Calculations on vacancy-compensated Ni-doped ZrO2 (monoclinic, P21/c) with 9.38% Ni on cation sites and 4.69% vacancies on O sites (zero external stress, random alloy modelled by one Zr29Ni3O61 SQS) with r2SCAN (remark: not checked against measurements) yield an energy relative to the polar o-phase (Pca2_1) of -32.5 meV per formula unit.
Calculations on gaseous HfF4(thf) (name: tetrafluoro(tetrahydrofuran)hafnium) with B2GP-PLYP-D3(BJ)//ωB97X-D3(BJ) (remark: not checked against measurements) yield a vertical ionisation energy (VIE) of 11.33 eV and an adiabatic ionisation energy (cation relaxes to weakly associated fragments) of 10.18 eV.